{"formula": "[Co(CHO2)(H2O)5]+ in water", "case": "octahedral, quartet, ligand bound by 1 carboxyl O; ligand, in any protonation state: formate", "xc": "ωB97M-V/SMD//B3LYP-D4 with no outer waters", "Wiberg bond index (WBI) for Co–O(carboxyl)": 0.20, "smallest Co–O(water) Wiberg bond index (WBI)": 0.15, "largest Co–O(water) Wiberg bond index": 0.17}
{"formula": "aqueous [Co(C3H2O4)(OH)(H2O)3]⁻", "case": "octahedral, quartet, ligand bound by 2 carboxyl O; ligand, in any protonation state: malonate", "xc": "ωB97M-V/SMD//B3LYP-D4 with no outer waters", "Wiberg bond index (WBI) for Co–O(carboxyl)": 0.20, "WBO(Co–OH)": 0.29, "smallest Co–O(water) Wiberg bond index (WBI)": 0.07, "largest Co–O(water) Wiberg bond index": 0.14}
{"formula": "[Co(C3H2O4)(H2O)4]+ in water", "case": "octahedral, singlet, ligand bound by 2 carboxyl O; ligand, in any protonation state: malonate", "xc": "ωB97M-V/SMD//B3LYP-D4 with no outer waters", "Wiberg bond index (WBI) for Co–O(carboxyl)": 0.47, "smallest Co–O(water) Wiberg bond index (WBI)": 0.28, "largest Co–O(water) Wiberg bond index": 0.34}